Calculated properties

| compound | system | functional | remark | result |
|---|---|---|---|---|
| a-InGaZnO4 (cooling rate 3 K/ps) | O atom (bonded to 3 In at 2.06 to 2.14 Å), defect-free, quenched sample 5 | HSE06 on r2SCAN geometries | such values missed their lab check; a learned potential made the glass | electric quadrupole coupling constant C_Q of the O-17 nucleus 4.96 MHz |
| amorphous SiO2 with 4.1 OH/nm² | reaction O-H* + MoO2Cl2 → O-MoO2Cl* + HCl at a full inhibitor layer of butanoic acid (bound by nPrCOOH + OH* → C4H7O2* + H2O; 3.4 per nm²), 1.45 nm² cell, gas at 10 Pa | transition-state theory on HSE06-D3(BJ)//r2SCAN+rVV10 | not checked against measurements; an unconfirmed saddle; one patch of a glass that a learned potential made; the separated products may be too high; the slab has a lower form; with estimated vibrations | log10 of the net rate per site in s⁻¹ at 250 °C, ignoring competing reactions -9.1; log10 of the net rate per site in s⁻¹ at 400 °C, ignoring competing reactions -7.3; log10 of the net rate per site in s⁻¹ at 550 °C, ignoring competing reactions -6.1 |